| crystal | case | theory | remark | result |
|---|---|---|---|---|
| reaction HCl* → Cl* + H* on Al/Ni-terminated NiAl(110) precovered with 8.5 Cl per nm² | 0.94 nm² of surface per periodic cell | r2SCAN+rVV10//rev-vdW-DF2 | not checked against measurements | ΔrE for separately adsorbed species 0.15 eV |
| the reaction BNB* → BN* + B* on Mo(321) | - | rev-vdW-DF2 | not checked against measurements | ΔrE for separately adsorbed species -0.60 eV |
| cyclo[CH(SiCl)CHCHCHCH]* → cyclo[CH(Si)CHCHCHCH]* + Cl* on Si-terminated IrSi(011) (b < a < c) | - | r2SCAN+rVV10//rev-vdW-DF2 | not checked against measurements | ΔrE for separately adsorbed species 0.27 eV |
| OH-terminated amorphous SiO2 (4.1 OH/nm²) | reaction O-H* + (O)2Hf(C5H5)(NMe2)* → (O)3Hf(C5H5)* + HNMe2 (later ligand exchange; following O-H* + HfCp(NMe2)3 → O-Hf(C5H5)(NMe2)2* + HNMe2 and then O-H* + O-Hf(C5H5)(NMe2)2* → (O)2Hf(C5H5)(NMe2)* + HNMe2; the grafted Hf is bonded to two O of the surface), cell cross-section 1.45 nm² parallel to the surface | HSE06-D3(BJ)//r2SCAN+rVV10 | not checked against measurements; may be largely strain; one patch of a glass that a learned potential made | net reaction energy to the desorbed, separated products 0.35 eV; reaction energy to the adsorbed products, before desorption -0.93 eV; E_des (product) 1.28 eV |
| Si(100)-(2×1):Cl with one Cl on each dimer atom | etch step (*Ge)SiCl3 + Cl2(g) → *GeCl + SiCl4(g) (Cl2 breaking the last Si-Ge back bond; once the site has reacted with 2 Cl2; Ge in place of two of the site's Si neighbours), simulation cell with a 1.18 nm² cross-section parallel to the surface | RPBE//r2SCAN+rVV10 | not checked against measurements; includes the strain of a crowded layer | net reaction energy including product desorption, relative to the separated reactants -4.79 eV |
| decomposition of chemisorbed or physisorbed CH3I to surface-bound CH3 and I on Co/Si-terminated CoSi(100) | - | rev-vdW-DF2 | not checked against measurements | ΔrE for separately adsorbed species -1.04 eV |
| the reaction CH3CCH2* → CH3CCH* + H* on W(110) | - | optB88-vdW//rev-vdW-DF2 | not checked against measurements | ΔrE for separately adsorbed species -1.34 eV |
| amorphous SiBCN with 8% H (modelled as Si28B24N54C8H10) | reaction Si-C + H2 → Si-H + H-C of one molecule with one Si-C bond, at one 1.9 Å bond picked as typical, with the attacked Si bonded to 3 N and 1 C, and the leaving C to 2 B and 2 Si at angles of 99°, 107° and 119° to the bond | PBE0-D3(BJ) on r2SCAN+rVV10 geometries | the same calculation in r2SCAN+rVV10 missed its lab check on reaction energies; the glass is a bond-switching model; this glass's gap and easiest reactions may be those of defects | ΔE_rxn (vs. free molecule + empty glass, negative = favourable) 0.60 eV |
| Co(0001) (clean surface) | reaction MoCl5 → MoCl4* + Cl* at a full inhibitor layer of 3-hexyne (bound by hexyne → C6H9* + ½ H2; 3.4 per nm²), cell footprint 1.47 nm² | r2SCAN+rVV10 | not checked against measurements; a product has no bond to the surface, and might desorb | reaction energy from the separated reactants to the adsorbed products -1.97 eV |
| reaction cyclo[CCCHCHCH]* → CCHCHCHC* on Si-terminated ZrSi2(021) (axes c < a < b) | - | rev-vdW-DF2 | not checked against measurements | ΔrE for separately adsorbed species 0.86 eV |
| the reaction AlHI2* → AlHI* + I* on Al-terminated Al3Ta(110) | - | optB88-vdW//rev-vdW-DF2 | this method puts whole depositions too far uphill | ΔrE for separately adsorbed species 0.49 eV |
| Ru(0001) (clean surface) | reaction Hf(NMe2)4 → C8H23HfN4* + H* (by C-H scission; Hf(NMe2)4 = tetrakis(dimethylamido)hafnium) at a full inhibitor layer of C6H6 (bound by C6H6 → C6H6*; 2.5 per nm²), less one molecule per cell,, cell footprint 1.57 nm² | rev-vdW-DF2//r2SCAN+rVV10 | not checked against measurements; no path to this product was searched; the inhibitors move aside, over an unknown barrier | reaction energy from the separated reactants to the adsorbed products -1.20 eV |